According to DFT-r2SCAN, a (0 0 1) slab of vaesite (NiS2) (film thickness 5.5 Å) has an electron work function of 5.13 eV.
At the DFT-PBEsol level, a (1 1 0) slab of Fe2CoPd [P4/mmm] (film thickness 5.7 Å) shows an electron work function of 4.86 eV.
At the DFT-r2SCAN level, a (1 0 0) slab of Li2Sn5 [P4/mbm] (film thickness 10.2 Å) shows an electron work function of 3.88 eV.
According to DFT-PBE, a (1 1 0) slab of bcc Fe (film thickness 12.0 Å) has an electron work function of 4.75 eV. In the lab, it shows a work function of 5 eV (single crystal, (110) face, clean surface).
According to vdW-DF-cx, a (0 1 0) slab of NiCu2 [Immm] (film thickness 10.6 Å) has an electron work function of 4.61 eV.
According to PBE+D3(BJ), a sheet of MoPBr [P63mc] (3 layers) (remark: doubtful) has an electron work function of 5.61 eV.
At the DFT-PBE level, a (0 0 1) slab of Pt2Mo-type VNi2 [Immm] (film thickness 11.3 Å) shows an electron work function of 4.51 eV.
According to DFT (LDA), the (11-20) surface of B4N2PAs [P3m1] (4.4 Å film) has an electron work function of 5.42 eV.
According to r²SCAN+D3(BJ), a two-dimensional crystal of PdPtSTe [R3m] (2L) (remark: doubtful) has an electron work function of 5.74 eV.
According to revPBE, a film, in (10-10) orientation, of AuCuSn2 (about 7 Å thick, with bismuth in place of the outermost tin) has an electron work function of 4.26 eV.
According to DFT-PBEsol, the (100) surface of MoAs2 [C2/m] (11.9 Å film) has an electron work function of 4.55 eV.
At the DFT-PBE level, a (0 0 1) slab of TiIrSi2 [P2_1/m] (film thickness 12.0 Å) shows an electron work function of 4.90 eV.